Within r2SCAN+D4, BaLa5Se8 (I-4) is found to have a density of states within about 0.4 eV of the Fermi level of 0.655 states/eV per atom.
Cd3W2N6 (I4/mmm) was studied in TASK, where its density of states within about 0.4 eV of the Fermi level equals 0.078 states/eV per atom.
Ti6C3N2 (C2/m) (-3% biaxial strain in the (010) plane) was studied in TPSS, where its density of states within about 0.4 eV of the Fermi level equals 0.341 states/eV per atom.
Within rMGGAC, 4Hb-tantalum disulfide (P6_3/mmc) (+3% uniaxial strain along [1-100]) is found to have a density of states within about 0.4 eV of the Fermi level of 0.520 states/eV per atom.
Within r2SCAN, HfZr2VN4 (Cm) (-0.75% uniaxial strain along [100]) is found to have a density of states within about 0.4 eV of the Fermi level of 0.268 states/eV per atom, a largest spin moment on one atom of 1.848 μB, an energy relative to the unstrained cell of 0.808 meV/atom and a uniaxial stress, positive in tension of -2.967 GPa.
Within r2SCAN, Co2Pt5Ni3Si5 (R3m) is found to have a density of states within about 0.4 eV of the Fermi level of 0.773 states/eV per atom.
Within r2SCAN+rVV10, tantalum ditelluride (Pa-3) is found to have a density of states within about 0.4 eV of the Fermi level of 1.142 states/eV per atom and an energy relative to the octahedral (1T) structure of 390.1 meV/atom.
Hf2TiVO8 (Pmm2) (+1.6% uniaxial strain along [010], other dimensions held) was studied in PBEsol, where its density of states within about 0.4 eV of the Fermi level equals 0.254 states/eV per atom, its spin polarisation near the Fermi level equals 82.94 %, its largest spin moment on one atom equals 0.923 μB, its energy relative to the unstrained cell equals 2.895 meV/atom and its uniaxial stress, positive in tension equals 4.861 GPa.
Within r2SCAN, MgFePdPt (Pmma) (Pmma order with 75% unlike pairs) is found to have a density of states within about 0.4 eV of the Fermi level of 0.529 states/eV per atom, a spin polarisation near the Fermi level of -57.86 %, a largest spin moment on one atom of 3.371 μB and an energy relative to the Pmmm order of -3.895 meV/atom.
NbW4CrN6 (P-6m2) (spins alternating (0001) planes) was studied in PBEsol, where its density of states within about 0.4 eV of the Fermi level equals 0.568 states/eV per atom and its largest spin moment on one atom equals 0.417 μB.
Within HSE06, Sr3NbFe2S9 (P-3m1) is found to have a density of states within about 0.4 eV of the Fermi level of 0.252 states/eV per atom, a spin polarisation near the Fermi level of -11.96 % and a largest spin moment on one atom of 3.638 μB.
Within r2SCAN, U3ReO12 (Im-3m) (+2.25% biaxial strain in the (110) plane, other dimensions held) (remark: doubtful: the cells may be in different spin or electronic states, so their differences needn't come from the stated change) is found to have a density of states within about 0.4 eV of the Fermi level of 0.227 states/eV per atom, a spin polarisation near the Fermi level of 76.93 %, a largest spin moment on one atom of 0.456 μB and an energy relative to the unstrained cell of 14.02 meV/atom.
Within HSE06+D3(BJ), HfSnSe2Te2 (P3m1) (on the lattice of HfTiSe2Te2) (remark: doubtful: the average over energy may be far from the value at the Fermi level itself, and can even change the other way) is found to have a density of states within about 0.4 eV of the Fermi level of 0.203 states/eV per atom.
Within rVV10, V2MoS6 (P-1) is found to have a density of states within about 0.4 eV of the Fermi level of 0.539 states/eV per atom, a spin polarisation near the Fermi level of 1.38 % and a largest spin moment on one atom of 0.122 μB.
Within r2SCAN, PdNi5Te6Se2 (R3m) (at 1.5 GPa) is found to have a density of states within about 0.4 eV of the Fermi level of 0.575 states/eV per atom.
Within LDA, MnGeSe4 (C2/m) (spins alternating (001) planes) is found to have a density of states within about 0.4 eV of the Fermi level of 0.441 states/eV per atom and a largest spin moment on one atom of 3.199 μB.